Computed values

Crystal	Space group	System	Functional	Remark	Result
hafnium triselenide	-	isolated sheet	DFT (LDA)	-	electron affinity 5.00 eV
La2Au2Ga	P4/mbm	(100) surface, 15.7 Å film	DFT-HSE06	-	work function 2.99 eV
Bi2In2SSeTe4	Cm	-	rVV10	doubtful: the gap is so narrow that the bands may be crossed or inverted	calculated band gap 0.09 eV
Ti4C3S	P6_3/mmc	-	DFT (LDA)	-	density of states within about 0.4 eV of the Fermi level 0.278 states/eV per atom
TlLuS2	R-3m	-	DFT-HSE06	-	calculated band gap 1.80 eV
TlAg2AsS4	I222	(010) surface plane, 10.2 Å thick film	DFT-r2SCAN	-	mean distance to the nearest neighbour 2.399 Å; distance between the film's outermost nuclei 9.560 Å; shortest distance between two atoms 2.157 Å
Ti2Si2MoC5	R3m	neutral Ti-on-Si antisite (site 2 of 2), 40 atoms per supercell, pure elements as reference	mBEEF	doubtful: it includes the strain energy of another functional's geometry	defect formation energy -0.06 eV
Zn8CuHf3	Cm	neutral Zn-site vacancy (site 4 of 4), 36 atoms per supercell, pure elements as reference	PET-OMAD-S (machine-learned potential)	-	defect formation energy 1.11 eV
HgF2	Fm-3m	-	DFT-HSE06	-	calculated widest gap near the Fermi level 2.898 eV; calculated gap between filled and empty levels 2.898 eV
AgAuTiMg	F-43m	Li incorporated on the Ag sublattice, substitution level 1/8	HSE12	-	density of states within about 0.4 eV of the Fermi level 0.405 states/eV per atom
CuZr6As2	P-62m	(10-10) surface plane, 12.8 Å thick film	DFT-r2SCAN	-	surface energy 1.69 J/m2
MgCdSSe	Cm	(010) surface, 10.4 Å film	HISS	-	calculated smallest direct gap 3.534 eV
Ag3Ti3S8	R-3m	-	PBEsol+DMFT	-	calculated band gap 0.00 eV
Ni6Sc2Si	P-3m1	(0001) surface plane, 5.3 Å thick film	DFT-PBEsol	-	density of states within about 0.2 eV of the Fermi level 0.728 states/eV per atom
Al2ZnAu2	Pmmn	(010) surface plane, 6.5 Å thick film	DFT-r2SCAN	doubtful	density of states within about 0.2 eV of the Fermi level 0.221 states/eV per atom
Pt3Ba2	Cmce	(110) surface plane, 4.9 Å thick film	BEEF-vdW	-	calculated smallest direct gap 0.344 eV
Ba4SiCl4	C2/m	-	MS1	doubtful: it includes the strain energy of another functional's geometry	energy of formation -1.94 eV/atom
zinc-blende beryllium polonide	-	neutral interstitial Po, 32 atoms per supercell	DFT-r2SCAN	-	largest shift of a host atom 0.513 Å
ZnBeTe2	I-42d	(110) surface plane, 10.3 Å thick film	vdW-DF-cx	-	ionization energy 5.34 eV
Nb2Ta5C7	R-3m	B incorporated on the C sublattice (site 2 of 4), dopant: B, 14.3%	DFT-r2SCAN	-	lattice constant a 3.171 Å; lattice constant c 54.41 Å; mean distance from the doped site to its 6 nearest neighbours 2.269 Å; change in volume per atom 1.194 %
In5Co	I4/mcm	(100) surface plane, 3.5 Å thick film	DFT-r2SCAN	doubtful	work function 3.83 eV
CeRh2Ge2	I4/mmm	(100) surface, 4.1 Å film	DFT-PBEsol	-	work function 4.05 eV
Pb3Mg2S4Se	R-3m	(11-20) surface plane, 4.0 Å thick film	HSEsol	-	calculated smallest direct gap 3.140 eV
WTa5C6	C2/m	neutral Ta-site vacancy (site 2 of 3), 36 atoms per supercell	DFT-PBEsol	-	density of states within about 0.4 eV of the Fermi level 0.269 states/eV per atom
Sn4Sr4O11	Pm	-	DFT-HSE06	-	calculated widest gap near the Fermi level 1.204 eV; calculated gap between filled and empty levels 0.631 eV
CdSrAsI	R-3m	isolated sheet, layer number N = 1	r²SCAN+D4	-	electron affinity 4.67 eV
Al4Ni3Ti	I4/mmm	-	SevenNet-0 (machine-learned potential)	-	volume 13.1 Å³/atom
lutetium scandate	P6_3/mmc	(11-20) surface plane, 3.5 Å thick film	DFT-HSE06	-	electron affinity 1.87 eV
NiMg4O5	C2/m	(100) surface plane, 4.3 Å thick film	r²SCAN+rVV10	doubtful: it includes the strain energy of another functional's geometry	surface energy 3.59 J/m2
La8Ir3Te4Se	R-3m	-	DFT-PBEsol	-	density of states within about 0.4 eV of the Fermi level 0.699 states/eV per atom
CuAg7	Cmmm	(100) surface plane, 19.4 Å thick film	DFT-PBEsol	-	work function 4.38 eV
AlAgAu2	P4/mmm	(110) surface plane, 6.6 Å thick film	AM05	doubtful	density of states within about 0.2 eV of the Fermi level 0.293 states/eV per atom